- Al2O3: α-Al2O3 with 1 C and 2 Ga added, and 1 Al and 1 O removed, in charge state −1, structure 8789d1: PBEsol energy from the start -2.08 eV
- Si: silicon with 1 C, 2 O and 2 H added, structure 13cb05: PBEsol energy from the start -0.88 eV
- MgO: MgO with 1 B and 1 N added, and 2 Mg and 1 O removed, in charge state −2, structure 5040e5: PBEsol energy from the start 0.55 eV
- HfO2: the (−111) surface of monoclinic HfO2 with 1 Cl, 1 O and 3 H added, structure 30ae34: PBEsol energy from the start 0.06 eV
- SiC: 4H-SiC with 4 C and 1 H added, structure c54f9f: PBEsol energy from the start -6.96 eV
- ZrO2: monoclinic ZrO2 with 2 Cl and 1 F added, and 2 O removed, in charge state +1, structure 95081c: PBEsol energy from the start -0.61 eV
- MoS2 monolayer with 3 Mo removed and 1 H added (configuration 44021b): PBEsol energy from the start -2.87 eV
- Cu: the Cu(111) surface with 2 C and 2 O added, and 1 Cu removed, structure 27d5c5: PBEsol energy from the start -2.20 eV